## bixbyite In2O3 in Ia-3, Bi on In's site, on the In site with 6 O neighbours at a mean 2.19 Å, net spin 1 μB at charge +1 and 0 μB at charge 0
DD-r²SCAN + one-dimensional multiphonon theory with HSE06 coupling results
remark: the host also self-traps holes; such values missed their lab check badly, and real capture can be far faster
σp(T = 300 K) for direct multiphonon capture of a hole at a defect of charge 0: 9.5e-23 cm²